a free-standing (100) film of 8 cation layers cut from anatase (I41/amd) TiO2, 2×1 cell, with 10 H2O taken up on each face per 72 Å² cell; LDA on r²SCAN+rVV10 geometries (remark: not checked against measurements; these methods wrongly put other TiO2 phases below rutile); energy with respect to bulk rutile (P42/mnm) and gas-phase H₂O at 0 K -488.2 meV per cation; E_bulk(parent crystal) − E_bulk(rutile, P42/mnm) -35.8 meV per cation